Within one-shot HSE06 on r²SCAN+rVV10 orbitals and geometries, an unsupported 5-cation-layer HfO2 (111) slab cleaved from the cubic Fm-3m phase (per face and per 44 Å² cell: 2 O exchanged, each for 2 F) (remark: not checked against measurements; the film left that phase as it relaxed, and what it became depends on the search) is found to have a surface excess energy per unit area, averaged over the top and bottom surfaces and referenced to the crystal and free HF and H2O at 0 K of -0.775 J/m^2 and an E_form referenced to monoclinic P21/c bulk and free molecular HF and H2O at 0 K of 25.4 meV per cation. a free-standing (101) film of 8 cation layers cut from polar orthorhombic (Pca21) Hf0.5Zr0.5O2 (polar axis c, Hf and Zr in alternate planes, with 3 HF taken up on each face per 37 Å² cell) was studied in r²SCAN on r²SCAN+rVV10 geometries (remark: not checked against measurements; includes the effect of the field from its faces' net charge; it may have no barrier to the lower form; only metastable), where its slab energy in excess of the bulk crystal and free HF at 0 K, divided by the total area of both surfaces equals -0.735 J/m^2 and its formation energy relative to monoclinic P21/c bulk and gas-phase HF at 0 K equals -156.4 meV per cation.